DFT results

Formula & Theory & Remark & Energy of the substitutional B above the most stable state of B there [eV] & Energy of the interstitial B above the most stable state of B there [eV] \\
\hline
bcc W Σ9 (221)[1-10] symmetric tilt grain boundary, B diffusion & r2SCAN meta-GGA & this method missed its lab check & 0.00 & 0.06 \\